- SrCaRh$_{2}$In$_{4}$ intermetallic (space group #38): r2SCAN CIELAB lightness 75, a* 3, CIELAB yellow-blue coordinate b* 3, chroma in the CIE L*a*b* colour space 4
- CaZrO$_{3}$ (calcium zirconium oxide) (space group #161): r2SCAN elastic stiffness C11 292 GPa, elastic stiffness C12 127 GPa, elastic stiffness C13 98.4 GPa, elastic stiffness C33 202 GPa, elastic stiffness C44 78.1 GPa, elastic stiffness C14 3.8 GPa